{"formula": "diamond cubic Si", "sg": "Fd-3m", "case": "Au on Si's site next to interstitial Na, charge -1, spin 1/2, about C1 symmetry, nucleus: Na with 9 Si at 2.52 to 2.78 Å and 1 Au at 2.57 Å, part of the defect, 2.77 Å from the atom with the most spin", "xc": "DD-PBE0 on HSE06 geometries", "remark": "the isotropic part lacks core polarization", "²³Na isotropic hyperfine coupling constant [MHz]": -1.99, "anisotropic HFCC b for Na-23 (A_parallel = a + 2b) [MHz]": 1.37}